First-principles data

Compound  Symmetry  Case  Method  Surface energy [J/m^2]
Sr5Sn2P6  Pbam  (100) surface, ending in half a plane of Sr over P  r²SCAN+rVV10  0.68